DFT results

WC gives Ag4NiSc5 (space group P4/mmm) a calculated bandgap energy of 0.00 eV.

DFT (PBEsol) predicts that Nb3BaO8 (space group P21/m) has a mass density of 4.992 g/cm^3, a nearest-neighbor distance averaged over all atoms of 1.904 Å, a cell length a of 8.104 Å, a unit-cell parameter b of 5.856 Å, a cell length c of 8.149 Å and a β angle of the conventional unit cell of 110.6 °.

DFT (PBEsol) gives ZnPbS2 (space group P4/mmm) a density of electronic states g(E) within roughly 0.2 eV on either side of the Fermi level of 0.197 states/eV per atom and a ⟨v_F⟩ of 7.729 10⁵ m/s.

mBEEF predicts that BiInNa2I6 (space group R3) ((0001) in-plane biaxial strain of +1%) has a hole eff. mass (directional harmonic avg.) of 0.477 m_0.

GFN1-xTB (tight binding) predicts that GeBi2Se2Te2 (space group R-3m) (remark: doubtful: it relaxed to a cell whose proportions differ from the given one's by over 8%) has a volume per atom of 25.1 Å³/atom.

DFT (PBEsol) predicts that CaSbO3 (space group C2/m) has a volume per atom of 13.5 Å³/atom.

DFT (PBEsol) predicts that Pb3RhBa (space group I4mm) has a calculated bandgap energy of 0.00 eV.

HSE06 hybrid DFT gives SnNa2MgTe4 (space group I-4) (remark: doubtful: it relaxed to a cell whose proportions differ from the given one's by over 8%) a volume per atom of 37.9 Å³/atom.

r2SCAN meta-GGA gives VSiO2 (space group R-3m) an E_f of -1.82 eV/atom.

HSE12s gives BaSF6 (space group C2) a calculated bandgap energy of 6.29 eV.

evGW@r2SCAN gives δ-AlK3F6 a calculated bandgap energy of 11.86 eV.

SCAN gives CuGeNS (space group R3m) an E_f of 0.71 eV/atom.